With r²SCAN, we obtain for the complex formed by a vacant O site and a H interstitial defect (Va_O–H_i) in monoclinic HfO2 (space group No. 14) (at the O site with 3 Hf neighbors (average distance 2.08 Å), spin moment 0 μB in the +3 charge state and 1 μB in the +2 charge state) (remark: one charge is never the lowest (negative U); the pair isn't bound at some charges; the host also self-traps holes; such barriers missed their lab check, and real ones can be far lower) a classical hole capture barrier at charge +2 from the configuration coordinate diagram of 0.57 eV and a ΔEb for h⁺ capture (Marcus), initial charge state +2 of 0.50 eV.
With DD-r2SCAN, we obtain for the complex formed by a Ca dopant on an Al site and a vacant Al site (CaAl–VAl) in aluminum nitride AlN (total magnetic moment 1 μB for q = -1 and 2 μB for q = -2, metastable configuration at q = -2) (remark: the pair isn't bound at some charges; such barriers missed their lab check, and real ones can be far lower) a classical electron trapping barrier from configuration-coordinate potential energy curves, defect charge -1 before capture of 0.11 eV, an activation barrier for capture of an electron at charge -1, Marcus model of 0.09 eV and a ΔEb for h⁺ capture (Marcus), initial charge state -2 of 2.15 eV.